Relaxed structures from a DFT study of interstitial C at the prismatic ⟨a⟩ edge dislocation in Ti (P63/mmc)

They can include metastable forms and reference structures, such as a clean host or a free molecule. Learned potentials proposed many of the starting structures, and made any amorphous part.

The defect in the dipole's cell (CTi648), relaxed in PBEsol with the first 424 atoms held:
649
Lattice="39.0903 0 0 1.3669 30.2865 0 0 0 9.1859" pbc="T T T"
Ti 35.373 1.464 0.001
Ti 38.375 1.549 0.001
Ti 2.349 1.72 0.001
Ti 5.351 1.794 0.001
Ti 8.366 1.8 0.001
Ti 11.387 1.804 0.001
Ti 30.874 3.868 0.001
Ti 33.861 3.909 0.001
Ti 36.849 3.979 0.001
Ti 0.764 4.079 0.001
Ti 3.854 4.269 0.001
Ti 6.862 4.295 0.001
Ti 9.87 4.295 0.001
Ti 12.877 4.305 0.001
Ti 15.878 4.289 0.001
Ti 26.432 6.398 0.001
Ti 29.382 6.362 0.001
Ti 32.337 6.375 0.001
Ti 35.302 6.436 0.001
Ti 23.477 6.478 0.001
Ti 38.282 6.525 0.001
Ti 2.228 6.642 0.002
Ti 20.506 6.574 0.001
Ti 17.483 6.685 0.001
Ti 5.391 6.898 0.001
Ti 8.375 6.884 0.002
Ti 11.351 6.891 0.001
Ti 14.333 6.92 0.001
Ti 27.943 8.894 0.002
Ti 30.827 8.877 0.002
Ti 33.71 8.913 0.002
Ti 25.071 8.961 0.001
Ti 36.578 9 0.001
Ti 22.211 9.059 0.001
Ti 39.423 9.109 0.001
Ti 19.377 9.171 0.001
Ti 3.113 9.296 0.001
Ti 16.602 9.344 0.001
Ti 5.839 9.607 0.001
Ti 8.523 9.632 0
Ti 11.192 9.638 0.001
Ti 13.875 9.627 0
Ti 29.385 11.42 0.002
Ti 32.224 11.43 0.001
Ti 26.554 11.479 0.002
Ti 35.054 11.508 0.001
Ti 23.729 11.575 0.001
Ti 37.869 11.627 0.001
Ti 20.923 11.703 0.001
Ti 1.561 11.802 0.001
Ti 18.141 11.864 0.001
Ti 4.327 12.024 0.001
Ti 15.372 12.058 0
Ti 7.117 12.158 0
Ti 9.85 12.176 0
Ti 12.583 12.172 0
Ti 27.993 14.013 0.002
Ti 30.789 13.971 0.002
Ti 33.586 14.032 0.001
Ti 36.386 14.142 0.001
Ti 39.161 14.312 0.001
Ti 19.621 14.385 0.001
Ti 2.85 14.49 0
Ti 16.836 14.532 0
Ti 5.649 14.619 0
Ti 14.035 14.642 0
Ti 8.451 14.713 0
Ti 11.234 14.721 0
Ti 34.924 16.655 0.001
Ti 37.693 16.821 0.001
Ti 1.383 16.986 0.001
Ti 4.19 17.102 0
Ti 15.478 17.134 0
Ti 7.008 17.199 0
Ti 12.66 17.216 0
Ti 9.834 17.254 0
Ti 36.209 19.306 0.001
Ti 38.987 19.47 0.001
Ti 2.712 19.585 0
Ti 5.546 19.679 0
Ti 8.393 19.742 0
Ti 14.098 19.705 0
Ti 11.25 19.751 0
Ti 37.467 21.936 0.001
Ti 1.205 22.046 0.001
Ti 4.048 22.139 0
Ti 6.919 22.209 0
Ti 9.806 22.24 0
Ti 12.693 22.23 0
Ti 38.474 24.483 0.001
Ti 2.381 24.583 0.001
Ti 5.343 24.656 0.001
Ti 8.299 24.703 0.001
Ti 11.252 24.716 0.001
Ti 36.793 26.791 0.001
Ti 39.858 26.967 0.001
Ti 3.774 27.076 0.001
Ti 6.763 27.138 0.001
Ti 9.754 27.17 0.001
Ti 12.748 27.167 0.001
Ti 38.268 29.313 0.001
Ti 2.236 29.48 0.001
Ti 5.241 29.573 0.001
Ti 8.236 29.614 0.001
Ti 11.249 29.623 0.001
Ti 33.896 0.686 2.298
Ti 36.899 0.769 2.298
Ti 0.867 0.935 2.298
Ti 3.864 1.004 2.298
Ti 6.856 1.041 2.298
Ti 9.875 1.048 2.298
Ti 12.889 1.037 2.298
Ti 32.376 3.125 2.298
Ti 35.368 3.178 2.298
Ti 38.373 3.281 2.298
Ti 2.346 3.454 2.298
Ti 5.339 3.489 2.298
Ti 8.357 3.471 2.298
Ti 11.383 3.473 2.298
Ti 14.395 3.491 2.297
Ti 27.9 5.572 2.298
Ti 30.854 5.567 2.298
Ti 33.814 5.604 2.298
Ti 36.776 5.669 2.298
Ti 0.678 5.772 2.298
Ti 19.022 5.796 2.297
Ti 3.771 5.925 2.298
Ti 6.843 5.861 2.298
Ti 9.865 5.852 2.298
Ti 12.887 5.869 2.298
Ti 15.95 5.94 2.297
Ti 29.377 8.042 2.298
Ti 23.627 8.146 2.298
Ti 26.494 8.072 2.298
Ti 32.266 8.056 2.298
Ti 35.148 8.111 2.298
Ti 20.787 8.239 2.297
Ti 38.002 8.199 2.298
Ti 1.756 8.311 2.298
Ti 7.156 8.42 2.299
Ti 9.861 8.409 2.297
Ti 12.566 8.43 2.298
Ti 17.958 8.35 2.297
Ti 4.507 8.522 2.297
Ti 15.214 8.545 2.297
Ti 27.948 10.547 2.298
Ti 30.805 10.533 2.298
Ti 25.107 10.613 2.298
Ti 33.66 10.571 2.298
Ti 22.278 10.708 2.297
Ti 36.501 10.655 2.298
Ti 19.467 10.822 2.297
Ti 39.325 10.765 2.298
Ti 3.027 10.933 2.298
Ti 8.491 11.031 2.296
Ti 11.216 11.036 2.297
Ti 16.682 10.976 2.297
Ti 5.783 11.106 2.297
Ti 13.925 11.126 2.296
Ti 29.373 13.038 2.298
Ti 26.55 13.103 2.298
Ti 32.21 13.051 2.298
Ti 35.032 13.135 2.298
Ti 23.738 13.198 2.298
Ti 37.844 13.247 2.298
Ti 20.94 13.322 2.297
Ti 1.539 13.408 2.297
Ti 18.159 13.468 2.297
Ti 4.312 13.583 2.297
Ti 15.382 13.616 2.296
Ti 7.101 13.678 2.296
Ti 9.845 13.676 2.296
Ti 12.59 13.691 2.296
Ti 33.584 15.617 2.298
Ti 36.382 15.738 2.298
Ti 39.16 15.911 2.297
Ti 2.842 16.089 2.297
Ti 16.836 16.133 2.297
Ti 5.642 16.208 2.297
Ti 14.029 16.231 2.296
Ti 8.444 16.283 2.297
Ti 11.225 16.29 2.296
Ti 34.911 18.2 2.297
Ti 37.671 18.414 2.297
Ti 1.352 18.601 2.297
Ti 4.16 18.729 2.297
Ti 6.988 18.82 2.297
Ti 12.653 18.835 2.297
Ti 9.82 18.866 2.297
Ti 36.125 20.921 2.298
Ti 38.881 21.12 2.297
Ti 2.621 21.239 2.297
Ti 5.482 21.335 2.297
Ti 8.358 21.395 2.297
Ti 11.242 21.402 2.297
Ti 36.908 23.605 2.297
Ti 39.953 23.716 2.297
Ti 3.851 23.811 2.297
Ti 6.816 23.886 2.297
Ti 9.772 23.919 2.297
Ti 12.721 23.905 2.297
Ti 38.375 26.168 2.297
Ti 2.291 26.268 2.297
Ti 5.279 26.346 2.297
Ti 8.265 26.399 2.297
Ti 11.247 26.414 2.297
Ti 36.784 28.528 2.297
Ti 39.85 28.698 2.297
Ti 3.764 28.789 2.297
Ti 6.75 28.849 2.297
Ti 9.744 28.885 2.297
Ti 12.745 28.879 2.297
Ti 35.373 1.464 4.594
Ti 38.375 1.549 4.594
Ti 2.349 1.72 4.594
Ti 5.351 1.794 4.594
Ti 8.366 1.8 4.594
Ti 11.387 1.803 4.594
Ti 30.874 3.868 4.594
Ti 33.861 3.909 4.594
Ti 36.849 3.979 4.594
Ti 0.764 4.079 4.594
Ti 3.854 4.269 4.594
Ti 6.862 4.295 4.594
Ti 9.87 4.295 4.594
Ti 12.877 4.305 4.594
Ti 15.878 4.289 4.594
Ti 26.432 6.398 4.594
Ti 29.382 6.362 4.594
Ti 32.337 6.375 4.594
Ti 35.302 6.436 4.594
Ti 23.477 6.478 4.594
Ti 38.282 6.525 4.594
Ti 2.228 6.642 4.595
Ti 20.506 6.574 4.594
Ti 17.483 6.685 4.594
Ti 5.39 6.898 4.594
Ti 8.375 6.884 4.595
Ti 11.351 6.89 4.594
Ti 14.332 6.92 4.594
Ti 27.943 8.894 4.594
Ti 30.827 8.877 4.595
Ti 33.71 8.913 4.595
Ti 25.071 8.961 4.594
Ti 36.578 9 4.594
Ti 22.211 9.059 4.594
Ti 39.423 9.109 4.594
Ti 19.377 9.171 4.594
Ti 3.113 9.296 4.594
Ti 16.602 9.344 4.594
Ti 5.839 9.607 4.594
Ti 8.523 9.632 4.593
Ti 11.192 9.638 4.594
Ti 13.875 9.628 4.593
Ti 29.385 11.419 4.595
Ti 32.224 11.43 4.594
Ti 26.554 11.479 4.594
Ti 35.054 11.508 4.594
Ti 23.729 11.575 4.594
Ti 37.869 11.626 4.594
Ti 20.923 11.703 4.594
Ti 1.561 11.802 4.594
Ti 18.142 11.864 4.594
Ti 4.327 12.024 4.593
Ti 15.372 12.058 4.593
Ti 7.117 12.158 4.593
Ti 9.85 12.176 4.593
Ti 12.583 12.172 4.593
Ti 27.993 14.013 4.594
Ti 30.789 13.971 4.595
Ti 33.586 14.032 4.594
Ti 36.386 14.142 4.594
Ti 39.161 14.313 4.594
Ti 19.621 14.385 4.594
Ti 2.85 14.49 4.593
Ti 16.836 14.532 4.593
Ti 5.649 14.619 4.593
Ti 14.035 14.642 4.593
Ti 8.451 14.714 4.593
Ti 11.234 14.721 4.593
Ti 34.924 16.655 4.594
Ti 37.693 16.821 4.594
Ti 1.383 16.986 4.594
Ti 4.19 17.102 4.593
Ti 15.478 17.134 4.593
Ti 7.008 17.199 4.593
Ti 12.66 17.216 4.593
Ti 9.834 17.254 4.593
Ti 36.209 19.306 4.594
Ti 38.987 19.47 4.594
Ti 2.712 19.585 4.593
Ti 5.546 19.679 4.593
Ti 8.393 19.742 4.593
Ti 14.098 19.705 4.593
Ti 11.25 19.751 4.593
Ti 37.467 21.935 4.594
Ti 1.205 22.046 4.594
Ti 4.048 22.139 4.593
Ti 6.919 22.209 4.593
Ti 9.806 22.24 4.593
Ti 12.693 22.23 4.593
Ti 38.474 24.483 4.594
Ti 2.381 24.582 4.593
Ti 5.343 24.656 4.594
Ti 8.299 24.703 4.593
Ti 11.252 24.716 4.593
Ti 36.793 26.791 4.594
Ti 39.858 26.967 4.594
Ti 3.774 27.076 4.594
Ti 6.763 27.138 4.594
Ti 9.754 27.17 4.594
Ti 12.748 27.167 4.594
Ti 38.268 29.313 4.594
Ti 2.236 29.48 4.594
Ti 5.241 29.573 4.594
Ti 8.236 29.614 4.594
Ti 11.249 29.623 4.594
Ti 33.896 0.685 6.891
Ti 36.899 0.769 6.89
Ti 0.867 0.935 6.891
Ti 3.864 1.004 6.89
Ti 6.856 1.041 6.891
Ti 9.875 1.048 6.891
Ti 12.889 1.037 6.89
Ti 32.376 3.125 6.891
Ti 35.368 3.178 6.891
Ti 38.373 3.281 6.891
Ti 2.346 3.454 6.891
Ti 5.339 3.489 6.891
Ti 8.357 3.471 6.891
Ti 11.383 3.473 6.891
Ti 14.395 3.491 6.89
Ti 27.901 5.572 6.891
Ti 30.854 5.567 6.891
Ti 33.814 5.604 6.891
Ti 36.776 5.669 6.891
Ti 0.678 5.773 6.891
Ti 19.022 5.796 6.89
Ti 3.771 5.925 6.891
Ti 6.843 5.861 6.89
Ti 9.865 5.852 6.891
Ti 12.887 5.869 6.891
Ti 15.95 5.94 6.89
Ti 29.377 8.042 6.891
Ti 23.627 8.146 6.891
Ti 26.494 8.072 6.891
Ti 32.266 8.056 6.891
Ti 35.148 8.111 6.891
Ti 20.787 8.239 6.89
Ti 38.002 8.199 6.891
Ti 1.756 8.311 6.891
Ti 7.156 8.42 6.893
Ti 9.861 8.409 6.89
Ti 12.566 8.43 6.89
Ti 17.958 8.35 6.89
Ti 4.507 8.522 6.89
Ti 15.214 8.545 6.89
Ti 27.948 10.547 6.891
Ti 30.805 10.533 6.891
Ti 25.107 10.613 6.891
Ti 33.66 10.571 6.891
Ti 22.278 10.708 6.89
Ti 36.501 10.655 6.891
Ti 19.467 10.822 6.89
Ti 39.325 10.765 6.891
Ti 3.027 10.933 6.891
Ti 8.491 11.031 6.889
Ti 11.216 11.037 6.89
Ti 16.682 10.977 6.89
Ti 5.783 11.106 6.89
Ti 13.925 11.126 6.889
Ti 29.373 13.038 6.891
Ti 26.55 13.103 6.891
Ti 32.21 13.051 6.891
Ti 35.033 13.135 6.891
Ti 23.738 13.198 6.891
Ti 37.844 13.247 6.891
Ti 20.94 13.322 6.89
Ti 1.539 13.408 6.89
Ti 18.159 13.468 6.89
Ti 4.312 13.583 6.89
Ti 15.382 13.616 6.889
Ti 7.101 13.678 6.889
Ti 9.845 13.676 6.89
Ti 12.59 13.691 6.889
Ti 33.584 15.617 6.891
Ti 36.382 15.738 6.891
Ti 39.16 15.911 6.89
Ti 2.842 16.089 6.89
Ti 16.835 16.133 6.89
Ti 5.642 16.209 6.89
Ti 14.029 16.231 6.89
Ti 8.444 16.283 6.89
Ti 11.226 16.29 6.89
Ti 34.912 18.2 6.89
Ti 37.67 18.414 6.89
Ti 1.352 18.601 6.89
Ti 4.16 18.729 6.89
Ti 6.988 18.82 6.89
Ti 12.653 18.835 6.89
Ti 9.82 18.866 6.89
Ti 36.125 20.92 6.891
Ti 38.881 21.12 6.891
Ti 2.621 21.239 6.89
Ti 5.482 21.335 6.89
Ti 8.358 21.395 6.89
Ti 11.242 21.402 6.89
Ti 36.907 23.605 6.89
Ti 39.953 23.716 6.89
Ti 3.851 23.811 6.89
Ti 6.816 23.886 6.89
Ti 9.772 23.919 6.89
Ti 12.721 23.905 6.89
Ti 38.375 26.168 6.89
Ti 2.291 26.268 6.89
Ti 5.279 26.346 6.89
Ti 8.265 26.399 6.89
Ti 11.247 26.414 6.89
Ti 36.784 28.528 6.89
Ti 39.85 28.698 6.89
Ti 3.764 28.789 6.89
Ti 6.75 28.849 6.89
Ti 9.744 28.885 6.89
Ti 12.745 28.879 6.89
Ti 26.393 1.419 0
Ti 29.391 1.394 0.002
Ti 32.389 1.413 0.001
Ti 20.424 1.572 0.001
Ti 17.39 1.73 0.002
Ti 14.396 1.802 0.001
Ti 24.911 3.934 0.001
Ti 27.896 3.877 0.001
Ti 21.939 4.014 0.001
Ti 18.943 4.117 0.001
Ti 25.189 14.098 0.001
Ti 22.4 14.226 0.002
Ti 26.634 16.616 0.005
Ti 29.411 16.57 0.002
Ti 32.144 16.574 0.002
Ti 23.856 16.75 -0.001
Ti 21.08 16.9 0.006
Ti 18.287 17.033 0.002
Ti 28.067 19.145 0.005
Ti 30.77 19.229 0.004
Ti 33.468 19.151 0
Ti 22.558 19.398 0.016
Ti 16.931 19.625 0.002
Ti 26.773 21.705 0.026
Ti 34.74 21.739 0.003
Ti 32.103 21.859 0
Ti 21.254 21.986 0.001
Ti 18.422 22.094 0.002
Ti 15.567 22.177 0
Ti 35.349 24.342 0.002
Ti 32.296 24.417 0
Ti 17.142 24.63 0.002
Ti 14.199 24.69 0.002
Ti 30.772 26.805 0.001
Ti 33.801 26.785 0
Ti 15.731 27.13 0
Ti 18.711 27.057 0.002
Ti 32.277 29.227 0
Ti 23.271 29.33 0.003
Ti 26.244 29.266 0.002
Ti 35.275 29.255 0.002
Ti 14.257 29.615 0.001
Ti 17.245 29.57 0.003
C 24.68 25.154 1.153
Ti 24.874 0.691 2.295
Ti 27.877 0.662 2.297
Ti 30.895 0.657 2.295
Ti 21.886 0.769 2.296
Ti 18.856 0.917 2.299
Ti 15.872 0.995 2.296
Ti 26.386 3.134 2.294
Ti 29.38 3.108 2.297
Ti 23.402 3.187 2.3
Ti 20.41 3.295 2.295
Ti 17.377 3.454 2.297
Ti 24.948 5.621 2.297
Ti 22.001 5.695 2.297
Ti 30.782 15.542 2.299
Ti 27.983 15.589 2.298
Ti 25.182 15.69 2.299
Ti 22.397 15.831 2.298
Ti 19.617 15.99 2.297
Ti 29.408 18.083 2.3
Ti 32.135 18.089 2.299
Ti 26.637 18.156 2.299
Ti 23.873 18.323 2.304
Ti 21.094 18.522 2.299
Ti 18.304 18.656 2.296
Ti 15.483 18.758 2.296
Ti 28.103 20.619 2.302
Ti 30.759 20.635 2.299
Ti 33.419 20.625 2.296
Ti 25.373 20.777 2.308
Ti 22.657 21.072 2.303
Ti 19.837 21.167 2.296
Ti 16.983 21.276 2.296
Ti 14.119 21.356 2.296
Ti 33.751 23.348 2.297
Ti 27.818 23.351 2.31
Ti 30.779 23.388 2.294
Ti 21.563 23.658 2.319
Ti 15.665 23.845 2.297
Ti 18.621 23.762 2.298
Ti 26.221 25.986 2.308
Ti 29.264 25.969 2.299
Ti 32.278 25.976 2.296
Ti 35.279 25.986 2.296
Ti 23.238 26.107 2.327
Ti 20.171 26.213 2.302
Ti 17.196 26.314 2.298
Ti 14.225 26.381 2.297
Ti 24.732 28.534 2.34
Ti 27.753 28.484 2.289
Ti 30.757 28.479 2.296
Ti 33.778 28.473 2.297
Ti 21.692 28.67 2.297
Ti 15.732 28.832 2.297
Ti 18.712 28.763 2.299
Ti 24.719 23.492 2.389
Ti 26.396 1.43 4.591
Ti 29.395 1.395 4.592
Ti 32.389 1.413 4.595
Ti 23.412 1.468 4.592
Ti 20.42 1.581 4.59
Ti 17.386 1.731 4.594
Ti 14.396 1.802 4.594
Ti 24.916 3.932 4.593
Ti 27.895 3.877 4.594
Ti 21.935 4.013 4.594
Ti 18.944 4.117 4.594
Ti 25.189 14.097 4.596
Ti 22.399 14.225 4.594
Ti 26.637 16.617 4.593
Ti 29.409 16.572 4.596
Ti 32.143 16.574 4.594
Ti 23.855 16.744 4.601
Ti 21.079 16.898 4.591
Ti 18.286 17.032 4.593
Ti 25.332 19.227 4.606
Ti 28.058 19.16 4.592
Ti 30.767 19.234 4.592
Ti 33.469 19.152 4.594
Ti 22.55 19.392 4.588
Ti 19.75 19.521 4.598
Ti 16.931 19.625 4.594
Ti 34.741 21.74 4.597
Ti 24.044 21.819 4.629
Ti 26.746 21.769 4.569
Ti 29.411 21.858 4.583
Ti 32.103 21.858 4.586
Ti 21.247 21.991 4.595
Ti 18.418 22.094 4.589
Ti 15.566 22.177 4.595
Ti 35.35 24.342 4.593
Ti 23.035 24.422 4.615
Ti 26.298 24.373 4.621
Ti 29.29 24.422 4.599
Ti 32.302 24.418 4.596
Ti 20.085 24.547 4.607
Ti 17.138 24.631 4.593
Ti 14.198 24.69 4.593
Ti 24.75 26.77 4.619
Ti 27.777 26.82 4.584
Ti 30.788 26.811 4.587
Ti 33.805 26.785 4.594
Ti 21.686 26.957 4.582
Ti 15.727 27.13 4.595
Ti 18.699 27.061 4.592
Ti 29.261 29.24 4.595
Ti 32.279 29.233 4.594
Ti 23.241 29.325 4.596
Ti 26.279 29.261 4.594
Ti 35.277 29.255 4.593
Ti 20.234 29.475 4.599
Ti 14.256 29.615 4.593
Ti 17.243 29.573 4.593
Ti 24.656 23.559 6.844
Ti 24.885 0.696 6.887
Ti 27.88 0.667 6.887
Ti 30.892 0.658 6.891
Ti 21.872 0.776 6.887
Ti 18.855 0.923 6.889
Ti 15.873 0.995 6.891
Ti 26.387 3.136 6.892
Ti 29.381 3.108 6.89
Ti 23.402 3.192 6.885
Ti 20.41 3.296 6.892
Ti 17.376 3.454 6.89
Ti 24.949 5.621 6.89
Ti 21.999 5.696 6.89
Ti 30.782 15.541 6.891
Ti 27.983 15.588 6.892
Ti 25.184 15.694 6.892
Ti 22.393 15.83 6.892
Ti 19.617 15.991 6.891
Ti 26.645 18.148 6.894
Ti 29.409 18.083 6.889
Ti 32.135 18.089 6.889
Ti 23.867 18.344 6.893
Ti 21.101 18.506 6.893
Ti 18.299 18.65 6.891
Ti 15.481 18.758 6.89
Ti 28.102 20.601 6.888
Ti 30.758 20.63 6.89
Ti 33.417 20.628 6.889
Ti 25.418 20.838 6.886
Ti 22.629 21.024 6.897
Ti 19.828 21.174 6.89
Ti 16.983 21.273 6.889
Ti 14.117 21.355 6.89
Ti 27.833 23.319 6.892
Ti 30.785 23.378 6.891
Ti 33.755 23.351 6.893
Ti 21.589 23.636 6.899
Ti 15.661 23.848 6.891
Ti 18.606 23.755 6.891
Ti 26.308 25.99 6.876
Ti 29.274 25.976 6.882
Ti 32.275 25.978 6.89
Ti 35.279 25.985 6.89
Ti 23.132 26.119 6.871
Ti 20.171 26.23 6.885
Ti 17.199 26.311 6.892
Ti 14.223 26.38 6.891
Ti 27.736 28.483 6.897
Ti 30.759 28.475 6.891
Ti 33.781 28.474 6.889
Ti 24.733 28.564 6.868
Ti 21.704 28.661 6.898
Ti 15.731 28.834 6.89
Ti 18.703 28.763 6.893
Ti 24.07 21.849 9.144
Ti 26.172 24.337 9.141
Ti 24.741 26.816 9.1
Ti 23.411 1.488 9.178
Ti 25.327 19.242 9.177
Ti 19.754 19.524 9.181
Ti 29.409 21.851 9.173
Ti 23.123 24.424 9.166
Ti 29.267 24.419 9.174
Ti 20.089 24.547 9.175
Ti 27.777 26.789 9.167
Ti 21.688 26.934 9.177
Ti 29.259 29.242 9.182
Ti 20.236 29.476 9.184
